Computed values

compound, space group, functional, result
C10H8CoN6O4S2, P-1, r²SCAN+rVV10, mean spins with what they induce (Co) 3 μB
SrCrSi4O10, P4/ncc, r²SCAN+U, mean spins with what they induce (Cr) 4 μB